| formula | space group | case | functional | remark | result |
|---|---|---|---|---|---|
| Si-terminated (021) surface of C49-TiSi2 containing one B-on-Ti point defect at a depth of 1.3 Å | - | axes a < c < b, B relaxes off the site | rev-vdW-DF2 | the real surface would probably be partly covered by its own adatoms; a host atom moved far off its site; metastable, as a structure with a displaced host atom lies lower | height of B above the clean surface's top atoms -0.19 Å; displacement of B from the lattice site 1.50 Å; distance from B to the nearest Si 1.97 Å; distance from B to the nearest Ti 2.38 Å; Bader charge of B -1.44 e; largest displacement of a host atom 1.43 Å |
| 2H-WSe2 | - | Ba_W, at the chemical-potential limit giving the lowest formation energy, Δμ(Ba) = -4.64 eV, Δμ(W) = -1.56 eV (elemental references) | r2SCAN+rVV10 with HSE06 band edges | not checked against measurements | formation energy with Fermi level at valence band top (charge +1) 7.78 eV; formation energy with Fermi level at valence band top (charge -1) 8.29 eV; formation energy with Fermi level at valence band top (charge -2) 9.30 eV; formation energy with Fermi level at valence band top (charge -3) 10.81 eV; formation energy with Fermi level at valence band top (charge -4) 12.61 eV; formation energy with Fermi level in mid gap 7.54 eV |
| hydroxylated α-quartz SiO2(0001) (9.7 geminal silanols/nm²) | - | etch step (*O)2SiCl2 + HF(g) → (*O)SiCl2F + *OH (HF breaking the Si-O back bond), 1.44 nm² supercell | r2SCAN+rVV10 | this method missed its lab check on barriers | activation barrier (from the adsorbed state) 1.52 eV; transition-state energy (relative to the separated reactants) 1.02 eV; reverse barrier 1.03 eV |
| H-terminated In0.5Ga0.5P(001)-(2×2) | - | reaction Ga(CH3)3(g) + H* → Ga(CH3)2* + CH4(g) (exchange with a surface group; the molecule's C atom bonds to the surface group's H atom, and the rest of the molecule stays on the surface) at a surface P atom, one H atom per surface dimer, 1.28 nm² supercell | RPBE//r2SCAN+rVV10 | not checked against measurements; one random arrangement of the alloy | activation barrier (from the adsorbed state) 0.75 eV; transition-state energy (relative to the separated reactants) 0.81 eV; reverse barrier (from the adsorbed products) 1.24 eV; overall barrier (largest rise from any state to a later one, desorption included) 0.81 eV |
| 180° domain wall on the (11-20) plane in wurtzite ZnS | - | a-plane (armchair) inversion domain boundary, -4% basal-plane biaxial strain | LDA on r2SCAN+rVV10 geometries | not checked against measurements | wall energy 280.8 mJ/m²; barrier for the whole wall to move one step 205.3 mJ/m² |
| InGaZnO4 (indium gallium zinc oxide) | P2/m, no. 10 | nearest-neighbor Li_Zn–Sn_Ga pair, cation-ordered structure, lowest-energy configuration for each charge state | DD-r2SCAN | not checked against measurements | lowest principal value of the elastic dipole (positive if it expands the crystal) (charge 0) 5.7 eV; middle principal value of the elastic dipole (positive if it expands the crystal) (charge 0) 6.1 eV; highest principal value of the elastic dipole (positive if it expands the crystal) (charge 0) 6.2 eV |
| amorphous Al2O3 with 7.2 F per nm² | - | surface Al atom (bonded to F and 4 O, and to N of the adsorbate; 1.7 Å below the adsorbate-free surface's top heavy atom) beside intact adsorbed pyridine, coverage 0.90 per nm² | r2SCAN ΔSCF on r2SCAN+rVV10 geometries | its lab check passed, but had no case like this; one small patch, and a learned potential made the glass; the surface is metastable, as it has a lower form; its calibration, in a metal, may not carry over | core-level Al 2p3/2 binding energy (from the vacuum level of the adsorbate-free surface, calibrated to one measured line) 81.52 eV |
| monoclinic HfO2 | P2_1/c, no. 14 | C_i, charge +1, spin 1/2, about C1 symmetry, nucleus: O with 1 C at 1.42 Å and 3 Hf at 2.17 to 2.38 Å, 1.42 Å from the atom with the most spin | r2SCAN on HSE06 geometries | - | quadrupole coupling eQVzz/h of ¹⁷O -6.99 MHz; net spin on the atom (in its Voronoi cell) 0.090 electrons |
| amorphous multicomponent oxide with In, Ga and Zn cations in a mole ratio of 5:1:6 | - | O atom (bonded to 2 In and 1 Zn; to 3 In and 1 Zn without the defect; 3.27 Å from the defect) at an O vacancy (charge +2; the missing O was bonded to 1 In, 1 Ga and 1 Zn; nearest metals Zn at 2.4 Å, Ga at 2.7 Å, In at 2.8 Å, Zn at 3.2 Å and Zn at 3.3 Å) | HSE06 on r2SCAN geometries | such values missed their lab check; a learned potential made the glass | quadrupole coupling C_Q of ¹⁷O 3.14 MHz |
| hydrogenation of the surface acac ligand to Hacac* by CH3OH*, leaving CH3O*, on Mo(321) | - | Hacac: acetylacetone (enol), acac: acetylacetonate | optB88-vdW//rev-vdW-DF2 | not checked against measurements | reaction energy (each species adsorbed separately) -0.55 eV |
| gaseous FeOCl | - | name: chlorooxoiron | B2GP-PLYP-D3(BJ)//ωB97X-D3(BJ) | not checked against measurements; the double hybrid and the other functionals disagree; a ground state's spin is unsure; spin-contaminated | adiabatic ionization energy 11.28 eV |
| amorphous multicomponent oxide with In, Ga and Zn cations in a mole ratio of 2:3:1 | - | O atom (bonded to 3 Ga and 1 Zn; 3.24 Å from the defect) at interstitial H (charge +1; as a hydroxyl; nearest metals Ga at 2.4 Å, In at 2.4 Å, Zn at 2.5 Å, Ga at 2.6 Å and Ga at 2.9 Å) | HSE06 on r2SCAN geometries | such values missed their lab check; a learned potential made the glass | quadrupole coupling C_Q of ¹⁷O 2.41 MHz |
| clean copper (111) surface | - | reaction [C2H3O2]* + Ru(EtCp)2 → EtCp* + [C2H3O2]Ru(EtCp)* (Ru(EtCp)2 = bis(ethylcyclopentadienyl)ruthenium) at a full inhibitor layer of acetic acid (bound by AcOH → C2H3O2* + ½ H2; 6.7 per nm²), supercell area 1.48 nm², p_gas = 10 Pa | transition-state theory on r2SCAN+rVV10 | not checked against measurements; a surface atom is drawn up, over an unknown barrier; from a constrained structure, not a true saddle; with estimated vibrations | Arrhenius activation energy of the reaction from the adsorbed state (250 °C) 4.50 eV; log10 of the prefactor of the reaction from the adsorbed state in s⁻¹ (250 °C) 13.9; log10 of the rate constant of the reaction from the adsorbed state in s⁻¹ (250 °C) -29.5; log10 of the reaction probability per collision (250 °C) -43.8 |
| aqueous conversion of [Fe(C6H5O7)(H2O)3] (octahedral, sextet, ligand bound by 1 alcohol O and 2 carboxyl O, protonated at carboxyl O) to [Fe(C6H6O7)(OH)(H2O)2] (octahedral, sextet, ligand bound by 1 alcohol OH and 2 carboxyl O, protonated at carboxyl O and coordinated alcohol O) | - | balanced by liquid water; ligand, in any protonation state: citrate | ωB97M-V/SMD//B3LYP-D4 with no outer waters | not checked against measurements | standard Gibbs energy change at 25 °C 13.6 kJ/mol |
| gas-phase reaction HfCp2Cl2 + cyclo[OSiH2OSiH2OSiH2] → Hf(OSiH2OSiH2OSiH2Cl)Cp2Cl | - | second reactant: a molecular model of a siloxane ring of three Si; surface modeled: silica | transition-state theory with Eckart tunneling on r2SCAN-D4//ωB97X-D3(BJ) | not checked against measurements | log10 of the rate constant in cm³ molecule⁻¹ s⁻¹ (100 °C, high-pressure limit) -30.6; log10 of the rate constant in cm³ molecule⁻¹ s⁻¹ (200 °C, high-pressure limit) -27.5; log10 of the rate constant in cm³ molecule⁻¹ s⁻¹ (300 °C, high-pressure limit) -25.5; log10 of the rate constant in cm³ molecule⁻¹ s⁻¹ (400 °C, high-pressure limit) -24.0 |
| CH3C(C)C(CH)CH2(ads) → CH3C(C)C(C)CH2(ads) + H(ads) on the Ru(10-15) surface | - | - | harmonic transition-state theory on optB88-vdW//rev-vdW-DF2 | the same calculation in rev-vdW-DF2 missed its lab check on barriers | log10 of the backward rate constant in s⁻¹ (300 °C, per site at unit coverages) 5.2 |
| β-Si3N4(0001) with 6.0 NH2 and 6.0 NH per nm² | - | band of the Si-N stretch of NH2 bonded to Si (mixed with the motion of the slab's own bonds; 3 modes per cell) at the reacting site before the step N-H* + Hf(NEtMe)4 → N-Hf(NEtMe)3* + HNEtMe, 1.5 nm² cell | r2SCAN+rVV10 | not checked against measurements | infrared intensity (per cell, field normal to the surface) 61 km/mol |
| MgO | Fm-3m | Zr on Mg's site, in its lowest form at each charge | DFT-r2SCAN | the supercell may bias an open shell's anisotropy; not checked against measurements | slope of the formation energy with tensile biaxial strain in the (001) plane (charge +1, Fermi level at the valence band top, minimum over orientations) -174 meV/%; slope of the formation energy with tensile biaxial strain in the (001) plane (charge +1, Fermi level at the valence band top, maximum over orientations) -124 meV/%; slope of the formation energy with tensile strain under uniaxial stress along [110] (charge +1, Fermi level at the valence band top, minimum over orientations) -83 meV/%; slope of the formation energy with tensile strain under uniaxial stress along [110] (charge +1, Fermi level at the valence band top, maximum over orientations) -59 meV/% |
| gaseous Rh(CO)3(NO) | - | name: tricarbonyl(nitrosyl)rhodium | PBE0-D3(BJ)//ωB97X-D3(BJ) | not checked against measurements; the double hybrid and the other functionals disagree | vertical ionization energy 8.85 eV; adiabatic electron affinity 1.63 eV |
| amorphous In-Ga oxide (In:Ga = 1:2) | - | O atom (bonded to 1 In and 2 Ga; 3.22 Å from the defect) (the higher in coupling of 2 such) at an O vacancy holding one H (charge +1; as H on metal; the missing O was bonded to 1 In and 2 Ga; nearest metals Ga at 1.9 Å, Ga at 2.0 Å, In at 2.3 Å, In at 3.3 Å and Ga at 3.5 Å) | HSE06 on r2SCAN geometries | such values missed their lab check; a learned potential made the glass | quadrupole coupling C_Q of ¹⁷O 4.74 MHz |
| near-interface Si dangling bond with three Si back-bonds at SiO2/Si(001) in model 3 | - | 0.8 Å into the Si from interface 2, total charge 0, reaction: Si• + H2 → Si-H + H | DFT-r2SCAN | one path at one site in one model; the end was held apart, and is no minimum; a doubtful saddle; no saddle lies above both ends; the same calculation in HSE06 missed its lab check | reverse barrier 0.00 eV |
| CeO2 | Fm-3m | (111) surface, fluorite-type structure, 15.7 Å slab, relaxed in the 1×1 cell, cut between atomic planes 1.57 Å apart, with O outermost on both sides, for the outermost O atom | DFT-r2SCAN | - | outward displacement from the bulk site -0.05 Å; lateral displacement from the bulk site 0.00 Å; Bader charge -1.19 e; shortest O-Ce distance 2.346 Å |
| bixbyite In2O3 | Ia-3 | Cr on In's site, on the In site with 6 O neighbours at a mean 2.18 Å, net spin 2 μB at charge +1 and 3 μB at charge 0, in a metastable form at charge +1 | DD-r2SCAN + one-dimensional multiphonon theory with HSE06 coupling | the host also self-traps holes; from an extrapolated curve; near or past the s-wave limit, so it only shows fast capture; such values missed their lab check badly, and real capture can be far faster | direct multiphonon capture cross-section at 300 K (hole capture at charge 0) 1.2e-14 cm² |
| Br⁺ fragment ion production via e⁻ + HfClBr → HfCl + Br⁺ + 2e⁻ in the gas phase | - | - | ωB97M-V//ωB97X-D3(BJ) | not checked against measurements; includes a large, rough spin-orbit shift; spin-contaminated | thermochemical threshold energy at 0 K 16.20 eV |